1. AgIn3P2Te2 [P-4m2], hydrogen interstitial: r2SCAN+rVV10 volume that one added H atom takes up 5.9 Å³, change of the cell's net moment with one H atom added 0.00 μB